Calculated properties

* decomposition of adsorbed CHNC to adsorbed CH and adsorbed CN on Co/Si-terminated CoSi(100): harmonic transition-state theory on RPBE//rev-vdW-DF2 log10 of the forward rate constant in s⁻¹ at 200 °C 4.1, log10 of the forward rate constant in s⁻¹ at 300 °C 5.8, log10 of the forward rate constant in s⁻¹ at 400 °C 7.0, log10 of the reverse rate constant in s⁻¹ at 300 °C, per site at unit coverages 4.6
* clean (110) surface of NiAl, Cl atom (in Cl3Ge; bonded to Ge) of reacted GeCl4 (split into Cl3Ge (on Al and Ni) and Cl (on Al and Ni)), areal coverage of 1.08 per square nanometer: PBEsol ΔSCF on r2SCAN+rVV10 geometries (remark: its lab check passed, but had no case like this; other products may be lower) Cl 2p3/2 core-electron binding energy (CEBE) from E$_F$ on a scale anchored to one measured line 198.67 eV
* amorphous Si$_3$N$_4$ with 4.3×10¹⁴ cm⁻² NH$_2$ and 4.3×10¹⁴ cm⁻² NH, reaction N-H* + RuCpEt(CO)2 → N-RuEt(CO)2* + CpH (RuCpEt(CO)2 = dicarbonyl(cyclopentadienyl)(ethyl)ruthenium) at a full inhibitor layer of acetylacetone (enol) (bound by Hacac + NH2* → C5H7O2* + NH3; 3.4 per nm²), less one molecule per cell,, cell footprint 1.16 nm², gas pressure set to 10 Pa: transition-state theory on optB88-vdW//r2SCAN+rVV10 (remark: not checked against measurements; an unconfirmed saddle; its edge-sharing tetrahedra may be unusually reactive; one patch of a glass that a learned potential made; the slab has a lower form; with estimated vibrations) activation energy for reaction out of the adsorbed state from the Arrhenius equation at 250 °C 2.47 eV, base-10 logarithm of the unimolecular rate constant from the adsorbed state in s⁻¹ at 250 °C -11.5, base-10 logarithm of the reverse rate coefficient in s⁻¹ at 250 °C 9.7, log10 of the probability of reaction per gas-surface collision at 250 °C -19.5
* reaction Ta(CH3)3Cl2(g) + 5 SiH2I2(g) → TaSi2(s) + 5/2 SiI4(g) + 1/2 SiCl2(g) + 3 H2(g) + 3 CH4(g) + HCl(g): ωB97M-V with measured sublimation enthalpies and rev-vdW-DF2's formation energy of the solid (remark: this method missed its lab check) ΔH$_{rxn}$(298 K) -2.75 eV
* amorphous HfO2 with 6.7 OH per nm², reaction [C4H10O3P]* + Ru(tmm)(CO)3 → [C4H10O3P]Ru(tmm)(CO)2* + CO (Ru(tmm)(CO)3 = tricarbonyl(trimethylenemethane)ruthenium) at a full inhibitor layer of butylphosphonic acid (bound by BuPO3H2 + OH* → PC4H10O3* + H2O; 3.3 per nm²), less one molecule per cell,, 1.19 nm² cell: optB88-vdW//r2SCAN+rVV10 (remark: not checked against measurements; an unconfirmed saddle; one patch of a glass that a learned potential made) transition-state energy relative to the separated reactants 0.74 eV, activation barrier from the adsorbed state 1.74 eV
* chlorine-passivated (2×1) reconstruction of the germanium (001) surface, outside the reaction site, reaction H* + H* → H2(g) (recombinative desorption) at the two atoms of one dimer (Ge-H and Sn-H), surface cell area 2.56 nm²: transition-state theory on r2SCAN+rVV10 (remark: this method missed its lab check on barriers; the surface rearranged as it relaxed) base-10 logarithm of the barrier-crossing rate constant in s⁻¹ at 300 °C -1.3, base-10 logarithm of the barrier-crossing rate constant in s⁻¹ at 400 °C 1.0, base-10 logarithm of the barrier-crossing rate constant in s⁻¹ at 500 °C 2.6
* formation of TiI3* and an adsorbed iodine atom from TiI4* on silicon-terminated C49-type TiSi2(021) (Miller indices for a < c < b): optB88-vdW//rev-vdW-DF2 (remark: the same calculation in rev-vdW-DF2 missed its lab check; the surface itself rearranges; the saddle has no imaginary mode on a rigid slab; it probably has a faster way to split) barrier height from the adsorbed reactant to the transition state 0.13 eV
* In-terminated InP(001) capped with Al$_2$O$_3$, O atom (bonded to 3 Al at 1.74 to 1.91 Å; 1.7 Å into the amorphous Al2O3 from the interface) in a stack: PBEsol ΔSCF on HSE06 geometries (remark: atoms' shifts narrowly missed their lab check; one small model of the interface) oxygen 1s binding energy minus its average over the interior of the amorphous Al$_2$O$_3$ layer -0.92 eV, O 1s binding energy shift without final-state screening, measured from the average line inside the amorphous Al$_2$O$_3$ -0.75 eV, total minus initial-state O 1s core-level shift (both relative to the mean line inside the amorphous Al$_2$O$_3$) -0.17 eV